Calculated properties

Q: What does r2SCAN+D3(BJ) give for a 2D sheet of MoS3SeW in Cm, No. 8 (2 monolayers)?
A: The mean distance to the nearest neighbour is 2.421 Å, the height between the outermost atoms is 9.582 Å and the mean spacing of the layers is 6.315 Å.

Task: estimate the DFT-r2SCAN result for the (010) surface of SrZn2Al5 in Immm (18.3 Å film).
Answer: mean distance to the nearest neighbour 2.636 Å, distance between the film's outermost nuclei 17.24 Å and shortest distance between two atoms 2.503 Å

Task: estimate the DFT-r2SCAN result for the (010) surface of WMo4Ge10 in Fmmm (8.2 Å film).
Answer: mean distance to the nearest neighbour 2.641 Å, distance between the film's outermost nuclei 6.758 Å and shortest distance between two atoms 2.622 Å

Q: What does DFT-r2SCAN give for a CuGaLaNi(11-20) slab in R3m, No. 160 (6.3 Å thick film)?
A: The mean distance to the nearest neighbour is 2.473 Å, the distance between the film's outermost nuclei is 4.503 Å and the shortest distance between two atoms is 2.373 Å.

Q: What does DFT-r2SCAN give for a Co4NiRu(1 1 0) slab in Amm2, No. 38 (4.3 Å thick film)?
A: The mean distance to the nearest neighbour is 2.346 Å, the distance between the film's outermost nuclei is 3.204 Å and the shortest distance between two atoms is 2.291 Å.

Q: What does r2SCAN+rVV10 give for a 2D sheet of Br6CdMn2 in C2/m, No. 12 (1-layer)?
A: The mean distance to the nearest neighbour is 2.700 Å, the height between the outermost atoms is 3.136 Å, the lattice constant a is 3.888 Å and the lattice constant b is 20.24 Å.

Q: What does DFT-r2SCAN give for a (3 1 1)-oriented surface of palladium (Pd) (5.8 Å thick film)?
A: The mean distance to the nearest neighbour is 2.681 Å, the distance between the film's outermost nuclei is 4.532 Å and the shortest distance between two atoms is 2.679 Å.

Q: What does DFT-PBEsol give for the (100) surface of Ag2In2Sn in P4/mbm (12.3 Å film)?
A: The mean distance to the nearest neighbour is 2.844 Å, the distance between the film's outermost nuclei is 9.825 Å and the shortest distance between two atoms is 2.715 Å.

Task: estimate the DFT-HSE06 result for an IN3Rb2(1 0 0) slab in P4/mbm, No. 127 (6.2 Å thick film).
Answer: mean distance to the nearest neighbour 2.184 Å, distance between the film's outermost nuclei 4.335 Å and shortest distance between two atoms 1.161 Å

Task: estimate the DFT-r2SCAN result for the (11-20) surface of Sc3HfC2Sb2 in P3m1 (5.1 Å film).
Answer: mean distance to the nearest neighbour 2.338 Å, distance between the film's outermost nuclei 4.223 Å and shortest distance between two atoms 2.091 Å

Q: What does DFT-r2SCAN give for a GeTiZr(10-10) slab in P-62m, No. 189 (12.2 Å thick film)?
A: The mean distance to the nearest neighbour is 2.677 Å, the distance between the film's outermost nuclei is 10.77 Å and the shortest distance between two atoms is 2.575 Å.

Q: What does DFT-HSE06 give for a BrFOSn2(1 1 0) slab in Cmme, No. 67 (5.1 Å thick film)?
A: The mean distance to the nearest neighbour is 2.240 Å, the distance between the film's outermost nuclei is 3.101 Å and the shortest distance between two atoms is 2.049 Å.

Q: What does DFT-r2SCAN give for an Al2CaPt(11-20) slab in R3m, No. 160 (8.6 Å thick film)?
A: The mean distance to the nearest neighbour is 2.597 Å, the distance between the film's outermost nuclei is 6.918 Å and the shortest distance between two atoms is 2.462 Å.

Q: What does DFT-PBEsol give for a (110) slab of Ir4Zn5 (slab thickness ca. 11 Å, Miller indices {100} in the underlying cubic lattice, Ga substitution at the outermost Zn positions)?
A: The mean distance to the nearest neighbour is 2.545 Å, the height between the outermost atoms is 10.09 Å and the distance from a replaced site to the nearest atom of the rest of the film is 2.543 Å.

Task: estimate the DFT-r2SCAN result for an Au3Ca2Sr(1 1 0) slab in P4/mmm, No. 123 (7.7 Å thick film).
Answer: mean distance to the nearest neighbour 3.058 Å, distance between the film's outermost nuclei 5.501 Å and shortest distance between two atoms 2.970 Å

Q: What does DFT-PBEsol give for a (110) slab of ordered Ta2W0.5Mo0.5 (about 9 Å thick, with titanium in place of the outermost tungsten)?
A: The mean distance to the nearest neighbour is 2.698 Å, the height between the outermost atoms is 6.830 Å and the distance from a replaced site to the nearest atom of the rest of the film is 2.772 Å.

Task: estimate the DFT-r2SCAN result for a CaGe2Zn3(1 1 0) slab in C2/m, No. 12 (7.8 Å thick film).
Answer: mean distance to the nearest neighbour 2.576 Å, distance between the film's outermost nuclei 6.888 Å and shortest distance between two atoms 2.390 Å

Task: estimate the HSE06+D3 result for a sheet of BaSeS in Cmcm (3 layers).
Answer: mean distance to the nearest neighbour 2.569 Å, height between the outermost atoms 26.38 Å and mean spacing of the layers 9.699 Å

Task: estimate the DFT-PBEsol result for a (110) slab of Co2MgNb (about 9 Å thick, with rhodium in place of the outermost cobalt).
Answer: mean distance to the nearest neighbour 2.548 Å, height between the outermost atoms 7.277 Å and distance from a replaced site to the nearest atom of the rest of the film 2.546 Å

Q: What does DFT-r2SCAN give for a Bi4SeY5(1 1 0) slab in I4/m, No. 87 (20.6 Å thick film)?
A: The mean distance to the nearest neighbour is 3.023 Å, the distance between the film's outermost nuclei is 19.78 Å and the shortest distance between two atoms is 2.834 Å.

Q: What does DFT-HSE06 give for an O7Sc2Zr2(0 1 0) slab in C2/m, No. 12 (4.4 Å thick film)?
A: The mean distance to the nearest neighbour is 1.974 Å, the distance between the film's outermost nuclei is 3.251 Å and the shortest distance between two atoms is 1.939 Å.

Q: What does DFT-r2SCAN give for a Co2NiPd2(1 1 0) slab in I4mm, No. 107 (7.4 Å thick film)?
A: The mean distance to the nearest neighbour is 2.431 Å, the distance between the film's outermost nuclei is 5.923 Å and the shortest distance between two atoms is 2.344 Å.

Task: estimate the DFT-r2SCAN result for a Co2Ga3RhZr3(10-10) slab in P-62m, No. 189 (6.0 Å thick film).
Answer: mean distance to the nearest neighbour 2.507 Å, distance between the film's outermost nuclei 4.542 Å and shortest distance between two atoms 2.431 Å

Q: What does DFT-HSE06 give for an AlBP2(1 0 0) slab in Pmn2_1, No. 31 (8.6 Å thick film)?
A: The mean distance to the nearest neighbour is 2.041 Å, the distance between the film's outermost nuclei is 7.795 Å and the shortest distance between two atoms is 1.878 Å.

Task: estimate the DFT-PBEsol result for a (0001) film of CaY3 (about 11 Å thick ({0001} on the underlying hexagonal axes), with La for the outermost Ca).
Answer: mean distance to the nearest neighbour 3.459 Å, height between the outermost atoms 8.549 Å and distance from a replaced site to the nearest atom of the rest of the film 3.410 Å

Q: What does DFT-r2SCAN give for a MgPb2Se4Sn(0 1 0) slab in C2/m, No. 12 (8.3 Å thick film)?
A: The mean distance to the nearest neighbour is 2.703 Å, the distance between the film's outermost nuclei is 6.736 Å and the shortest distance between two atoms is 2.589 Å.

Q: What does DFT-r2SCAN give for an AuCu(1 1 0) slab in Pm-3m, No. 221 (10.8 Å thick film)?
A: The mean distance to the nearest neighbour is 2.640 Å, the distance between the film's outermost nuclei is 8.680 Å and the shortest distance between two atoms is 2.637 Å.

Task: estimate the DFT-HSE06 result for a BiBr5Sr4(1 0 0) slab in C2/m, No. 12 (9.2 Å thick film).
Answer: mean distance to the nearest neighbour 3.140 Å, distance between the film's outermost nuclei 6.477 Å and shortest distance between two atoms 3.084 Å

Q: What does HSE06+D3 give for a 2D sheet of Se2Te in R-3m, No. 166 (5 monolayers)?
A: The mean distance to the nearest neighbour is 2.791 Å, the height between the outermost atoms is 28.15 Å and the mean spacing of the layers is 6.218 Å.

Q: What does DFT-HSE06 give for a HgSSe2Zn2(0 1 0) slab in Cm, No. 8 (4.0 Å thick film)?
A: The mean distance to the nearest neighbour is 2.350 Å, the distance between the film's outermost nuclei is 2.526 Å and the shortest distance between two atoms is 2.255 Å.

Task: estimate the DFT-HSE06 result for an AlInO3(1 0 0) slab in Pnma, No. 62 (7.9 Å thick film).
Answer: mean distance to the nearest neighbour 1.900 Å, distance between the film's outermost nuclei 7.027 Å and shortest distance between two atoms 1.797 Å

Q: What does DFT-PBEsol give for a Pd6SnTe2(10-10) slab in P-62m, No. 189 (19.3 Å thick film)?
A: The mean distance to the nearest neighbour is 2.667 Å, the distance between the film's outermost nuclei is 17.37 Å and the shortest distance between two atoms is 2.584 Å.